DFT results

PET-OMat-S (machine-learned potential) run on TaNb4Se2S2 (space group C2/m) (remark: without LO-TO splitting) finished: highest optical phonon frequency at Γ = 342 cm⁻¹
r2SCAN meta-GGA run on Y5Sc3As2P6 (space group R-3m) finished: atomic volume = 22 A^3/atom
DFT (PBEsol) run on Ti3B4 (space group C2/m), Na on the Ti site (7-fold site), 1 of 15 replaced finished: DOS near EF (about ±0.4 eV) = 0.425 states/eV per atom
HSE06 hybrid DFT run on Ag2SnSe3 (010) (space group Imm2), t_film = 6.3 Å finished: EA = 4.8 eV
r²SCAN+rVV10 run on HPbOI (space group C2/m), two-dimensional (2D) nanosheet, N = 2 layers finished: EA = 3.4 eV
DFT (PBEsol) run on Ga3Al3B2P8 (space group R3m) finished: E_f = -0.3 eV/atom
r2SCAN meta-GGA run on Y4ScAu5 (110) (space group P4/mmm), t_film = 9.9 Å finished: average nearest-neighbor distance ⟨dNN⟩ = 2.917 Å, slab thickness between the outermost nuclei = 7.777 Å, smallest interatomic separation = 2.788 Å
mBEEF run on GeAs2Te4 (space group R-3m), S substituting for Ge, 1 in 4 finished: calculated ε(lowest unoccupied) − ε(highest occupied) = 0.000 eV
HSE06 hybrid DFT run on tin monoarsenide (100) (space group I4mm), t_film = 9.9 Å finished: DOS near EF (about ±0.2 eV) = 0.380 states/eV per atom
r2SCAN meta-GGA run on RbYTl2Cl6 (space group R3), neutral vacant Cl site (site 2 of 2), 30-atom simulation cell finished: total magnetic moment per cell = 1 Bohr magnetons, largest local magnetic moment (spin contribution) = 0.207 Bohr magnetons
evGW0@PBEsol run on delafossite LaCuO2 (space group R-3m) finished: photon energy at which the absorption coefficient reaches 10 μm⁻¹ = 4.122 eV, 589 nm reflectivity = 13.78 %, index of refraction at 589 nm = 2.181, optical extinction coefficient at a wavelength of 589 nm = 0.000, index of refraction at 193 nm = 1.959, optical extinction coefficient at a wavelength of 193 nm = 0.583
rVV10 run on TiMoB4 (space group P6/mmm), neutral vacant B site, 24-atom simulation cell finished: DOS near EF (about ±0.4 eV) = 0.312 states/eV per atom